Computed values

Calculations on the (10-10) face of Co-Ag-Cu compound CoAg<sub>2</sub>Cu<sub>3</sub> [P-3m1] (6.9 Å slab) with PBEsol yield a surface energy per unit area of 1.39 J m⁻².